Simulation summary

* cubic CaPd7 (space group Fm-3m): r²SCAN Ca 3d partial density of states at the Fermi level per eV per Ca atom 0.067, Pd 4d partial density of states at the Fermi level per eV per Pd atom 1.56
* CaAgTaS4 (space group Cmcm): r²SCAN+rVV10 average Bader volume of Ag 22.1 Å³, average Bader volume of Ca 13.4 Å³, average Bader volume of Ta 14.6 Å³, average Bader volume of S 30.9 Å³
* orthorhombic GaIn14Zn (space group Cmmm): r²SCAN free-carrier plasma energy without interband screening 9.28 eV, minimum Drude plasma frequency over polarization directions 8.89 eV, energy of the lowest plasmon mode 11.20 eV, negative of the ratio of the real to the imaginary part of the permittivity at 633 nm 2.7, solar absorptance αs (opaque) 9 %, T_lum (film thickness 10 nm) 14 %
* rhombohedral F6KRh (space group R-3m): r²SCAN electron effective mass in the ab plane 20 mₑ, electron effective mass along c 28 mₑ
* tetragonal SeSiTh (space group I4/mmm): r²SCAN free-carrier plasma energy without interband screening 2.91 eV, minimum Drude plasma frequency over polarization directions 0.61 eV, energy of the lowest plasmon mode 17.06 eV, solar absorptance αs (opaque) 55 %, T_lum (film thickness 10 nm) 41 %, hyperbolic spectral bandwidth Δ(ħω) 0.88 eV
* trigonal CuSSeY (space group P3m1): r²SCAN + SOC valence-band spin-orbit splitting ΔSO 0.10 eV, VB spin splitting 0.00 meV, spin-splitting parameter α of the valence band 0.09 eV Å, spin-orbit-induced spin splitting in the conduction band 0.00 meV
* orthorhombic AsEuFe2N (space group Cmcm): r²SCAN closest Fe–N contact distance 1.85 Å, closest Fe–As contact distance 2.46 Å, closest Eu–N contact distance 2.63 Å
* orthorhombic Ba2MnSe5Th (space group Cmc21): r²SCAN+rVV10 theoretical direct band gap 1.46 eV, theoretical SOC-corrected band gap 1.40 eV
* C14H13NO7 (space group P21): r²SCAN+rVV10 principal EFG component Vzz at the N site -2.48 ×10²¹ V/m², EFG asymmetry (N) 0.14, magnitude of CQ(N) 1.23 MHz, frequency of the uppermost N NQR line 0.964 MHz
* tetragonal La2RhZn7 (space group P-4m2): r²SCAN real part of the dielectric function at 633 nm -10, ε2 at 633 nm 15
* monoclinic ordered Cs1.5Rb0.5AgAs (space group Pm): r²SCAN+rVV10 closest Ag–As contact distance 2.53 Å, closest Rb–As contact distance 3.64 Å, closest Cs–As contact distance 3.65 Å, closest Cs–Rb contact distance 3.69 Å
* orthorhombic Ag4LaSn4Y2 (space group Immm): r²SCAN volume-normalised absorption cross-section of a small spherical particle in water over 400–700 nm 12 μm²/μm³, volume-normalised absorption cross-section of a small spherical particle in water over 700–1350 nm 5.0 μm²/μm³
* triclinic C15H13N5O (space group P-1): r²SCAN+rVV10 cell volume per atom 9.5 Å³/atom
* orthorhombic CuNi3O6 (space group Cmmm): r²SCAN+U formation energy from the elements -0.78 eV/atom
* TiICl2 (space group Amm2): HSE maximum absolute site-projected moment within Ti spheres 0.74 μ_B
* cubic CoFeGaRh (space group F-43m): r²SCAN reflectivity (450 nm) 51 %, reflectivity (550 nm) 60 %, reflectivity (633 nm) 61 %, reflectivity (650 nm) 58 %